First-principles data

[r²SCAN] NiPtZn3Si [F-43m]: net magnetization = 0.00 μB/atom
[r²SCAN] CoPdSn2Te2 [Pca21]: net magnetization = 0.00 μB/atom
[r2SCAN+rVV10] CsIr4Al3Si [P4/nmm]: net magnetization = 0.00 μB/atom
[r²SCAN] bismuth orthoniobate [Cc]: net magnetization = 0.00 μB/atom
[r²SCAN] Al2TeS4 [I4/m]: net magnetization = 0.00 μB/atom
[r2SCAN+rVV10] Hf15Ti4C16As4 [R-3m]: net magnetization = 0.00 μB/atom
[r²SCAN] TiNbS [P4/nmm]: net magnetization = 0.00 μB/atom
[r²SCAN] LiNiSn [P63/mmc]: net magnetization = 0.00 μB/atom
[r²SCAN] Al4SnSb2Te [P-42m]: net magnetization = 0.00 μB/atom
[r2SCANh] ZnAl31As31Po [R3m]: net magnetization = 0.00 μB/atom
[r2SCAN+rVV10] caesium tungstate [Cmcm]: net magnetization = 0.00 μB/atom
[GGA-PBEsol] CuPdTe [P4/nmm]: net magnetization = 0.00 μB/atom
[r²SCAN] Ba3Ca2Si2N6 [C2/c]: net magnetization = 0.00 μB/atom
[r2SCAN+U] KMn2(PO4)3 [P213]: net magnetization = 0.00 μB/atom
[OFR2] Pd9Ge2Si2Te4 [Cm]: net magnetization = 0.00 μB/atom
[r2SCAN+rVV10] Sc3SbS6 [P-3]: net magnetization = 0.00 μB/atom